Computed values

Compound & System & Functional & Remark & Result \\
\hline
bare Cu(111) surface & reaction Hf(NMe2)4 → Hf(NMe2)3* + NMe2* (Hf(NMe2)4 = tetrakis(dimethylamido)hafnium) at a full inhibitor layer of butylamine (bound by BuNH2 → C4H10N* + ½ H2; 6.1 per nm²), 1.48 nm² cell, gas at 10 Pa & transition-state theory on optB88-vdW//r²SCAN+rVV10 & not checked against measurements; a surface atom is drawn up, over an unknown barrier; from a constrained structure, not a true saddle; its electronic state is in doubt; the final products' energy is unknown; with estimated vibrations & common logarithm of the net per-site reaction rate in s⁻¹ at 150 °C, competition from other reactions ignored -41.4; common logarithm of the net per-site reaction rate in s⁻¹ at 250 °C, competition from other reactions ignored -34.6; common logarithm of the net per-site reaction rate in s⁻¹ at 350 °C, competition from other reactions ignored -29.8 \\
Mo(110)-(2×1) with 0.5 ML of O in threefold hollow sites & C atom (bonded to H, O and C, and to 2 Mo of the surface) of intact adsorbed butanal, coverage 0.89 per nm² & RPBE ΔSCF on r²SCAN+rVV10 geometries & its lab check passed, but had no case like this & C 1s XPS peak position on a Fermi-referenced binding-energy scale calibrated with one measured line 284.89 eV \\
reaction Ru(MeCp)* → Ru(cyclo[C(CH2)CHCHCHCH])* + H* on Ru(0001) & - & harmonic transition-state theory on r²SCAN+rVV10//rev-vdW-DF2 & the same calculation in rev-vdW-DF2 missed its lab check on barriers & decadic logarithm of the forward rate coefficient in s⁻¹ at 200 °C 5.7; decadic logarithm of the forward rate coefficient in s⁻¹ at 300 °C 6.8; decadic logarithm of the forward rate coefficient in s⁻¹ at 400 °C 7.6; 300 °C reverse rate constant per site at unit coverages, log10(k/s⁻¹) 4.8 \\
gaseous AsHF & name: fluorohydridoarsenic & ωB97X-D3(BJ) & - & As Hirshfeld charge 0.24 e; H Hirshfeld charge -0.03 e; F Hirshfeld charge -0.21 e; Hirshfeld spin population on the As atom 0.90; Hirshfeld spin population on the H atom 0.03; Hirshfeld spin population on the F atom 0.08 \\
free pair of neutral scandium and bromine atoms & lowest electronic state found, spin-unrestricted & scalar-relativistic LDA & unlike r2SCAN's & number of unpaired electrons (nα − nβ) at r = 1 Å 2; number of unpaired electrons (nα − nβ) at r = 1.1 Å 2; number of unpaired electrons (nα − nβ) at r = 1.2 Å 2; number of unpaired electrons (nα − nβ) at r = 1.3 Å 0.00; number of unpaired electrons (nα − nβ) at r = 2 Å 0.00; number of unpaired electrons (nα − nβ) at r = 2.2 Å 0.00 \\
perovskite SrTiO₃ with 1 Sr replaced by Zn in a supercell of 8 formula units & stress-free, space group Amm2, pseudocubic axes a ≤ b ≤ c, single domain at 0 K and fixed strain & PBEsol & the same calculation in r2SCAN+rVV10 missed its lab check; the cell is polar, so this may be a frozen ferroelectric's response; omits the quantum motion that keeps real SrTiO3 non-polar & ΔD/(ε0 ΔE) along a between E = ±1 MV/cm 137; field-induced polarization along a at 1 MV/cm 12.01 μC cm⁻²; energy stored per unit volume at 1 MV/cm in the a direction 4.86 J/cm³ \\
amorphous InGaZnO4 (cooled at 3 K/ps) & O atom (bonded to 1 In and 2 Ga; 3.25 Å from the defect) at an O vacancy (charge 0; the missing O was bonded to 2 In and 1 Zn; nearest metals Zn at 1.6 Å, In at 1.9 Å, In at 1.9 Å, Ga at 3.3 Å and Zn at 3.6 Å) & HSE06 on r²SCAN geometries & such values missed their lab check; a learned potential made the glass & nuclear quadrupole coupling constant C_Q of ¹⁷O 5.25 MHz \\
SiHOC(CH₃)(CHC(CH₃)(O))(ads) → acac(ads) + SiH(ads) on CoSi(100) (Co/Si-terminated) & acac: acetylacetonate & rev-vdW-DF2 & the barrier may be too low, as DFT didn't follow the whole path & O-Si bond length in the transition state (breaking bond) 2.73 angstrom; magnitude of the TS imaginary frequency with the slab atoms held fixed 57 cm-1; net Bader charge of the adsorbate at the transition state -0.86 e; zero-point energy contribution to the forward activation barrier 0.00 eV \\